Simulation summary

Crystal; Space group; System; Method; Result
MoCu (110); P4/mmm, no. 123; film 9.0 angstroms in thickness; DFT-PBEsol; N(E) within ~0.2 eV of E_F 1.174 states/eV per atom
MgScS₂; R3̄m, no. 166; -; DFT (LDA); "N(E) within ~0.2 eV of E_F 0.446 states/eV per atom; avg. Fermi velocity v_F 4.379 10⁵ m/s"